At the transition-state theory on optB88-vdW//r²SCAN+rVV10 level, the reaction RuCp2 → C10H9Ru* + H* (by C-H scission; RuCp2 = bis(cyclopentadienyl)ruthenium) on H-terminated Ru(0001) with one H atom in every fcc hollow (1.01 nm² cell, gas at 10 Pa) (remark: r2SCAN+rVV10 missed its lab check on sticking probabilities; another reaction may be faster; assumes that the H is carried off) shows a log10 of the net rate per site in s⁻¹, ignoring competing reactions (150 °C) of -9.7, a log10 of the net rate per site in s⁻¹, ignoring competing reactions (250 °C) of -7.8, a log10 of the net rate per site in s⁻¹, ignoring competing reactions (350 °C) of -6.5 and a log10 of the net rate per site in s⁻¹, ignoring competing reactions (450 °C) of -5.5.
At the rev-vdW-DF2//r²SCAN+rVV10 level, the reaction O-H* + RuCp2 → O-Ru(C5H5)* + CpH (RuCp2 = bis(cyclopentadienyl)ruthenium) on native oxide of molybdenum, modeled as amorphous MoO<sub>3</sub> with 4.1 OH per nm² (1.46 nm² cell) (remark: r2SCAN+rVV10 missed its lab check on barriers; from a constrained structure, not a true saddle; its electronic state is in doubt; one patch of a glass that a learned potential made) shows a transition-state energy (relative to the separated reactants) of 1.13 eV.
According to optB88-vdW//r²SCAN+rVV10, the reaction [C6H5O]* + Hf(NMe2)4 → NMe2* + [C6H5O]Hf(NMe2)3 (Hf(NMe2)4 = tetrakis(dimethylamido)hafnium) at a full inhibitor layer of phenol (bound by phenol → C6H5O* + H*; 1.7 per nm²), less one molecule per cell, on amorphous Si<sub>3</sub>N<sub>4</sub> with surface densities of 4.3 NH<sub>2</sub> and 4.3 NH per nm² (1.16 nm² cell) (remark: not checked against measurements; its edge-sharing tetrahedra may be unusually reactive; one patch of a glass that a learned potential made; the slab has a lower form) has a reaction energy (from the separated reactants to the adsorbed products) of -1.51 eV and a reaction energy (from the separated reactants to the separated products) of -0.13 eV.
According to HSE06-D3(BJ)//r²SCAN+rVV10, the reaction O-H* + MoO2Cl2 → O-MoO2Cl* + HCl on OH/H-terminated Si<sub>0.5</sub>Ge<sub>0.5</sub>(100) (Si-OH and Ge-H on every dimer, alternating from side to side along the row) (1.22 nm² cell) (remark: r2SCAN+rVV10 missed its lab check on barriers; a lower, reacted state exists; one random arrangement of the alloy) has an activation barrier (from the adsorbed state) of 0.72 eV.